Calculated properties

| Formula | Symmetry | System | Functional | Remark | Result |
|---|---|---|---|---|---|
| a-SiO₂ with a surface fluorine concentration of 4.1 at./nm² | - | etch step (*O)SiF3 + CF2(g) → SiF3-CF2-*O (CF2 inserting into the Si-O back bond; once the site has reacted with 2 HF), r(Si–F) 1.56, 1.57 and 1.57 Å, r(Si–O) 1.60 Å in the initial state, scission of the 1.60 Å bond, 1.45 nm² cell | RPBE//r2SCAN+rVV10 | not checked against measurements; an adsorbed atom ends beneath the surface; one patch of a glass that a learned potential made; one site of one small amorphous model; the surface is metastable, as it has a lower form | reaction energy (from the separated reactants to the product, at the best site found) -0.48 eV |
| carbon | Fd3̄m | magnesium substitutional (MgC), spin state with total moment 1 μB for defect charge -1 and 0 μB for defect charge -2 | DFT-HSE06 | such energies were too low in their lab check | vertical emission energy if radiative (electron capture at charge -1) 2.22 eV; vertical photoionization energy (electron release from charge -2) 2.50 eV; vertical emission energy if radiative (hole capture at charge -2) 2.79 eV; vertical photoionization energy (hole release from charge -1) 3.07 eV |
| H-Ge(110) surface with each top Ge atom singly terminated | - | etch step (*Ge)(*GeH)2Ge(OH) + H2O(g) + NH3(g) → (*GeH)2Ge(OH)2 + *GeH + NH3(g) (H2O breaking the Ge-Ge back bond, with NH3 as the proton's relay), cell area 1.36 nm² | r2SCAN+rVV10 | the saddle covers only a later part of the step | zero-point correction to the activation barrier (from the adsorbed state) -0.14 eV; zero-point correction to the transition-state energy (relative to the separated reactants) 0.04 eV |
| monoclinic hafnia | P2₁/c | hydrogen interstitial next to a sulfur atom occupying an oxygen lattice site (Hᵢ–S_{O}), O site with Hf coordination number 3 and average bond distance 2.08 Å, supercell moment 1 μB for charge +2, 0 μB for charge +1 | HISS | it has rearranged away from the named sites; one charge is never the lowest (negative U); such values missed their lab check | emission width at 0 K (electron capture at charge +2) 0.65 eV |
| indium gallium oxide (amorphous, 1 In per 1 Ga) | - | O atom (bonded to 2 In and 1 Ga at 1.81 to 2.13 Å), melt-quench model no. 8, without defects | r2SCAN with semicore states | such values missed their lab check; a learned potential made the glass | quadrupole coupling C_Q of ¹⁷O 5.73 MHz |
| Cl_Se-substituted γ-InSe (R3m) at an Cl fraction of 3.12% on the Se site, 5.3×10²⁰ cm⁻³ | - | bulk layered crystal, neutral dopants (q = 0) in a periodic array, site coordinated by 3 In in the higher-z half of its layer, cell vectors fixed at the undoped r2SCAN+rVV10 lattice, no spin-orbit interaction | LAK on r2SCAN+rVV10 geometries | the same calculation in HSE06 missed its lab check | optical effective mass along c (undoped host with as many electrons in rigid bands) 0.324 m_e; optical effective mass perpendicular to c (undoped host with as many electrons in rigid bands) 0.370 m_e |
| gallium zinc oxide (amorphous, 2 Ga per 1 Zn) | - | Ga atom (bonded to 4 O at 1.80 to 1.91 Å), melt-quench model no. 4, without defects | LAK on r2SCAN geometries | such values missed their lab check; a learned potential made the glass | quadrupole coupling C_Q of ⁷¹Ga 17.2 MHz |
| Si₃H₈* → SiH₃SiH₂SiH₂* + H* step on PtSi(011) with Si termination, axes b < a < c, and 5.1 F per nm² preadsorbed | - | supercell area of 1.58 nm² | harmonic transition-state theory on optB88-vdW//rev-vdW-DF2 | the same calculation in rev-vdW-DF2 missed its lab check on clean surfaces' barriers | log10 of the backward rate constant in s⁻¹ (300 °C, per site at unit coverages) 9.4 |
| titanium silicon carbide | P6₃/mmc | interstitial antimony diffusion | optB86b-vdW on r2SCAN geometries | not checked against measurements; a lower path may be missing | migration barrier (within the (001) plane) 1.61 eV; solution energy at the highest saddle (against bulk Sb) 3.19 eV |
| a-In–Ga–Zn–O with cation ratio In:Ga:Zn = 1:2:1 | - | Ga atom (bonded to 4 O; 3.65 Å from the defect) at an O vacancy holding one H (charge -1; as H on metal; the missing O was bonded to 2 In and 1 Ga; nearest metals Zn at 1.6 Å, Ga at 1.7 Å, In at 2.3 Å, In at 2.5 Å and In at 3.7 Å) | DFT-r2SCAN | not checked against measurements; a learned potential made the glass; metals trap two of the electrons, and in HSE06 such forms are almost never as stable as charge +1; without the cell's charged background, about 0.2 eV higher per unit of positive charge; with the core hole its sign may differ | initial-state Ga 1s binding-energy shift (relative to its element's mean in the defect-free film) -0.47 eV; initial-state Ga 1s binding-energy shift (relative to the same atom without the defect) -0.16 eV |
| a-In–Ga–Zn–O with cation ratio In:Ga:Zn = 4:2:3 | - | Ga atom (bonded to 4 O; 3.05 Å from the defect) at interstitial H (charge +1; as a hydroxyl; nearest metals In at 2.6 Å, In at 2.7 Å, In at 2.8 Å, In at 2.9 Å and Ga at 3.1 Å) | HSE06 on r2SCAN geometries | such values missed their lab check; a learned potential made the glass | quadrupole coupling C_Q of ⁷¹Ga 14.5 MHz |
| cyclic surface species cyclo[CCCHCHCH] on the mixed silicon/titanium-terminated Ti₅Si₃(0001) face | - | - | optB88-vdW//rev-vdW-DF2 | the same calculation in rev-vdW-DF2 missed its lab check; the program warned about an electronic state | formation energy (against CH4(g) and H2(g)) 3.97 eV |
| AlCl3 adsorbed on Al-terminated Al3Ta(110) precovered with 15.1 F per nm² | - | 1.4 nm² cell | rev-vdW-DF2 | this method missed its lab check on clean surfaces; the surface itself rearranges; the layer rearranges into a lower form than its reference; it may split as it lands; the search may have missed a lower arrangement of the layer; may include a further rebuilding of the surface | adsorption energy (negative if bound) -1.44 eV |
| reaction Ru(PhEt)(chd)* + O* → Ru(chd)* + cyclo[C(CH2CH3)CH(O)CHCHCHCH]* on Ru(10-11) | - | PhEt: ethylbenzene, chd: 1,3-cyclohexadiene | r2SCAN+rVV10//rev-vdW-DF2 | this method puts whole depositions too far uphill; an adsorbed state has a lower form, perhaps behind a barrier; an adsorbate's ring lies on the surface, and has nearly left its metal | reaction energy (each species adsorbed separately) -2.16 eV |
| an extra Mg atom in amorphous Nb2O5 | - | charge +2, mean over cells' lowest sites | DFT-r2SCAN | a learned potential made the glass | Bader charge of Mg 1.78 e; net spin moment 0.0 μB |
| N(Si)2 dangling-bond defect near the Si(001)/Si₃N₄ interface | - | 3.0 Å into the amorphous Si3N4 from interface 1, total charge 0, reaction: N-H + H′2 → N-H′ + HH′ | r2SCAN + transition-state theory with a kT/h prefactor | one path at one site in one model; the products have a lower arrangement; not checked against measurements | log10 of the zero-point-corrected reverse rate per second (at 125 °C) -6.8; log10 of the zero-point-corrected reverse rate per second (at 400 °C) 1.5 |
| a-HfSiO₄ | - | reaction Hf-O + H2S → Hf-SH + H-O of one molecule with one Hf-O bond, for one representative 2.02 Å Hf–O bond, attacked Hf coordinated by 6 O, leaving O by 3 Hf, at 113° and 147° to the breaking bond | transition-state theory on r2SCAN+rVV10 | not checked against measurements; a learned potential made the glass; other bonds change too; the search is unsure in glasses with a metal; the attacked bond doesn't fully break; includes a lasting rearrangement of the glass; no tunnelling or back reaction | log10 of the rate per bond in s⁻¹ (in equilibrium with the gas at 1 bar, 400 °C) -6.7; log10 of the rate per bond in s⁻¹ (in equilibrium with the gas at 1 bar, 900 °C) -1.8 |
| beta-silicon nitride | P6₃/m | oxygen interstitial next to a hafnium atom occupying a silicon lattice site (Oᵢ–Hf_{Si}), net magnetization 1 μB (q = -1), 0 μB (q = -2), metastable geometry for q = -2 | DFT-r2SCAN | one charge is never the lowest (negative U); such values missed their lab check | relaxation energy (charge -1, from the geometry of charge -2) 0.97 eV; Huang Rhys factor (charge -1, from the geometry of charge -2) 25; effective phonon energy (charge -1, along the -1/-2 configuration coordinate) 32 meV; relaxation energy (charge -2, from the geometry of charge -1) 1.43 eV; Huang Rhys factor (charge -2, from the geometry of charge -1) 38; effective phonon energy (charge -2, along the -1/-2 configuration coordinate) 33 meV |
| bare C54-TiSi2(001) | - | surface Ti atom (bonded to 8 Si, and to O of the adsorbate; 0.1 Å above the adsorbate-free surface's top heavy atom; one of 2 alike) beside intact adsorbed Si(OEt)4, coverage 0.64 per nm² | RPBE ΔSCF on r2SCAN+rVV10 geometries | its lab check passed, but had no case like this; the thin slab distorts; the surface is metastable, as it has a lower form; its calibration, in a metal, may not carry over | core-level Ti 2p3/2 binding energy (from the Fermi level, calibrated to one measured line) 454.17 eV |
| TiAlN2 | I41/amd | Ta migration by the interstitial mechanism, an ordered alloy | optB86b-vdW on r2SCAN geometries | not checked against measurements; a lower path may be missing | migration barrier (in all three dimensions) 3.60 eV; solution energy at the highest saddle (against bulk Ta) 11.92 eV |
| 4H-silicon carbide | P6₃mc | carbon vacancy next to a scandium atom occupying a silicon lattice site (VC–ScSi), 4H polytype, charge 0, spin 1/2, on the hexagonal site of C and the quasi-cubic site of Si, about Cs symmetry, nucleus: Si with 4 C at 1.88 to 1.91 Å, 3.0 Å from the atom with the most spin | DFT-HSE06 | the isotropic part lacks core polarization | isotropic ²⁹Si hyperfine coupling a -30.6 MHz; axial ²⁹Si hyperfine coupling b (A∥ = a + 2b) -3.46 MHz |
| gallium zinc oxide (amorphous, 1 Ga per 5 Zn) | - | O atom (bonded to 4 Zn; 3.38 Å from the defect) at an O vacancy holding one H (charge -1; as H on metal; the missing O was bonded to 4 Zn; nearest metals Zn at 1.6 Å, Zn at 1.8 Å, Zn at 1.8 Å, Zn at 2.5 Å and Zn at 3.4 Å) | LAK on r2SCAN geometries | such values missed their lab check; a learned potential made the glass; metals trap two of the electrons, and in HSE06 such forms are almost never as stable as charge +1 | quadrupole coupling C_Q of ¹⁷O -1.58 MHz |
| N₂O* → NO* + N* on Rh(111) precovered with 9.9 CO/nm² | - | supercell area of 1.01 nm² | harmonic transition-state theory on optB88-vdW//rev-vdW-DF2 | the same calculation in rev-vdW-DF2 missed its lab check on clean surfaces' barriers; the barrier may be too high, as the path starts above the reactants' lowest state; the barrier may be too low, as DFT didn't follow the whole path; an earlier saddle may be higher | log10 of the forward rate constant in s⁻¹ (200 °C) 4.5; log10 of the forward rate constant in s⁻¹ (300 °C) 5.9; log10 of the forward rate constant in s⁻¹ (400 °C) 6.8; log10 of the backward rate constant in s⁻¹ (300 °C, per site at unit coverages) 0.8; log10 of the reaction probability per collision from the gas (300 °C, if the layer doesn't block it) -5.0 |
| gaseous Se(CF3)2 | - | name: bis(trifluoromethyl)selenium | binary-encounter-Bethe (BEB) theory on G0W0 levels//ωB97X-D3(BJ) | not checked against measurements | electron energy at the peak of the ionization cross section 105 eV |
| ScAl₇N₈ | Cm | cadmium atom occupying a scandium lattice site (CdSc), ordered structure, atoms exchanged with the bulk elements | r2SCAN with HSE06 band edges | not checked against measurements | formation energy with Fermi level in mid gap 5.12 eV; most stable charge with Fermi level in mid gap -1 e |
| diamond cubic silicon | - | oxygen interstitial next to a selenium substitutional (Oᵢ–Se_{Si}), ground-state configuration in each charge state | DFT-HSE06 | - | relaxation volume (charge +1, Fermi level at the valence band top) 16.5 Å³; relaxation volume (charge +1, Fermi level at the conduction band bottom) 13.6 Å³; slope of the formation energy with tensile biaxial strain in the (001) plane (charge +1, Fermi level at the valence band top, minimum over orientations) -137 meV/%; slope of the formation energy with tensile biaxial strain in the (001) plane (charge +1, Fermi level at the valence band top, maximum over orientations) -107 meV/%; slope of the formation energy with tensile strain under uniaxial stress along [110] (charge +1, Fermi level at the valence band top, minimum over orientations) -111 meV/%; slope of the formation energy with tensile strain under uniaxial stress along [110] (charge +1, Fermi level at the valence band top, maximum over orientations) -17 meV/% |
| a-In–Ga–Zn–O with cation ratio In:Ga:Zn = 3:2:1 | - | metal with a share of the trapped electrons at an O vacancy (charge 0) | HSE06 ΔSCF on r2SCAN geometries | not checked against measurements; a learned potential made the glass | core-level Zn 2p binding-energy shift (relative to its element's mean in the defect-free film, mean over 5 sites where that is Zn) 0.06 eV; core-level Zn 2p binding-energy shift (relative to its element's mean in the defect-free film, lowest of 5 sites where that is Zn) -0.23 eV; core-level Zn 2p binding-energy shift (relative to its element's mean in the defect-free film, highest of 5 sites where that is Zn) 0.34 eV; scatter (1σ) of the core-level Zn 2p binding-energy shift (over 5 sites where that is Zn) 0.24 eV |
| zinc-blende GaP | F-43m | Li on Ga's site, charge -1, spin 1/2, about C3v symmetry, nucleus: Ga with 4 P at 2.34 to 2.38 Å, 2.34 Å from the atom with the most spin, mean of 3 alike | PBEsol on HSE06 geometries | - | net spin on the atom (in its Voronoi cell) 0.006 electrons |
| YF₃ (010) with one YF₃ unit added | - | reaction Y(CH3)* + 2 F* → YF2(CH3)(g) at the added Y atom (originally bonded to 6 F), 1.66 nm² supercell | HSE06-D3(BJ)//r2SCAN+rVV10 | not checked against measurements | desorption energy of the etch product 3.29 eV |
| oxidative addition reaction CoH(PF₃)₃ + NH₃ → CoH₂(NH₂)(PF₃)₃ in the gas phase | - | - | PW6B95-D3(BJ)//ωB97X-D3(BJ) | the same calculation in ωB97M-V missed its lab check on activation energies; a lower saddle may exist | activation enthalpy at 298 K (from separated reactants, quintet path) 317.7 kJ/mol |
| hydroxylated β-Ga₂O₃ substrate, (010) face, OH site density 5.8 nm^-2 (terminal) and 5.8 nm^-2 (bridging) | - | reaction O-H* + AlMe3 → O-AlMe2* + CH4 (first ligand exchange), 1.37 nm² supercell | r2SCAN+rVV10 | not checked against measurements | adsorption energy before reaction (negative if bound) -1.57 eV; reaction energy (from the separated reactants to the separated products) -3.10 eV; reaction energy (from the separated reactants to the separated products, at the best site found) -3.17 eV; reaction energy (from the separated reactants to the adsorbed products, before desorption) -3.30 eV; desorption energy of the gaseous product 0.20 eV |
| an extra W atom in hydrogenated amorphous silicon, with 10% H | - | charge +1, Fermi level at mid-gap, mean over cells' lowest sites | r2SCAN+rVV10 on r2SCAN geometries | not checked against measurements; a learned potential made the glass; charge or spin leaves the guest in some cells | solution energy (against bulk W) 0.47 eV; solution energy (against a free W atom) -7.88 eV |